Computed values

## IrZrP(100) surface (Pnma), film 6.5 angstroms in thickness
optB88-vdW results
remark: doubtful: it includes the strain energy of another functional's geometry
surface formation energy: 2.73 J/m2

## MoTiW₂Te₈ (P1), Bi dopant on a Mo site (BiMo), 1/4 substitution
r2SCAN+rVV10 results
ΔE_sub: 1.73 eV

## ScPt6Zn (P4/mmm)
r²SCAN results
density of electronic states g(E) within roughly 0.4 eV on either side of the Fermi level: 0.663 states/eV per atom

## AuSrSbTe₃(010) surface (P2₁/m), film 11.0 angstroms in thickness
r²SCAN results
electron affinity: 3.84 eV

## Ti3Pt4Si4 (C2/m), neutral Si vacancy (next to 2 Pt, 1 Si and 6 Ti), 33-atom cell, from the pure elements
r²SCAN results
energy of formation: 2.55 eV

## 3R-InAgO₂
LDA results
remark: doubtful: the gap is so narrow that the bands may be inverted
hole eff. mass (directional harmonic avg.): 0.804 m0

## Ni₂Co₄Mn (Cm)
MEAM (force field) results
mean atomic volume: 11.1 A^3/atom

## Sn₂MgAs₂(112̄0) surface (R3̄m), film 4.0 angstroms in thickness
rVV10 results
valence band maximum below the vacuum level: 4.64 eV

## Hf4Fe4Ir2Rh2Al3In (Fmm2)
r²SCAN results
volumetric mass density: 12.10 g/cm^3
avg. NN distance rNN: 2.649 Å
a: 8.736 Å
lattice parameter b: 8.757 Å
cell length c: 12.37 Å
average nearest-neighbor distance around Al (CN = 8): 2.659 Å

## HgZnCd₄S₃Te₃ (Cm)
PBEsol results
formation energy per atom: -0.40 eV/atom

## In₆Pt₄Ba(001) surface (I4̄2m), film 10.0 angstroms in thickness
r2SCAN+SOC results
remark: doubtful
density of electronic states g(E) within roughly 0.2 eV on either side of the Fermi level: 0.633 states/eV per atom

## Bi₂PdRuHf₂ (I4̄2d)
PBEsol results
lowest zone-center optical phonon frequency (negative if imaginary): 78.10 cm-1

## WV₃(110) surface (Fm3̄m), film 4.3 angstroms in thickness
HISS results
work function φ: 4.71 eV

## CoRuTi₂Si₂(100) surface (Pmn2₁), film 5.7 angstroms in thickness
r2SCAN+rVV10 results
work function φ: 4.57 eV

## Ga₂MgCa (P4/mmm), Ag dopant on a Mg site (AgMg), 1/8 substitution
vdW-DF-cx results
density of electronic states g(E) within roughly 0.4 eV on either side of the Fermi level: 0.336 states/eV per atom

## PbF₃(001) surface (Fm3̄m), film 4.5 angstroms in thickness
r²SCAN results
electron affinity: 5.15 eV

## PbCd7S8 (Amm2), neutral Cd vacancy (site 2 of 4), 32-atom cell, from the pure elements
r2SCAN+rVV10 results
remark: doubtful: it includes the strain energy of another functional's geometry
energy of formation: 3.13 eV

## SnIr₁₂Ge₃ (P4̄2m)
r2SCAN-L results
remark: doubtful: it includes the strain energy of another functional's geometry
energy relative to the composition-weighted average of Ir₃Ge and Ir₃Sn in their I4/mcm forms: 18.61 meV per atom

## V₂BaO₆ (C222)
r²SCAN results
formation energy per atom: -2.87 eV/atom
experiment: formation enthalpy -2282 kJ/mol (298 K)

## Ga₅AgMg₄(101) surface (P4/mmm), film 6.0 angstroms in thickness
LDA results
remark: doubtful
density of electronic states g(E) within roughly 0.2 eV on either side of the Fermi level: 0.315 states/eV per atom

## HgCN2 (P21/c)
r2SCANh results
calculated largest eigenvalue gap in the neighborhood of the Fermi level: 2.711 eV
calculated occupied-unoccupied gap: 2.711 eV

## Ta2CrWN2 (P4mm)
LDA results
mean atomic volume: 11.4 A^3/atom

## CsH₂N(010) surface (P2₁/m), film 10.4 angstroms in thickness
PBEsol results
electron affinity: 1.17 eV

## AlHf₂Ge₄ (P4̄m2), Nb dopant on a Hf site (NbHf), 1/8 substitution
r²SCAN results
density of electronic states g(E) within roughly 0.4 eV on either side of the Fermi level: 0.246 states/eV per atom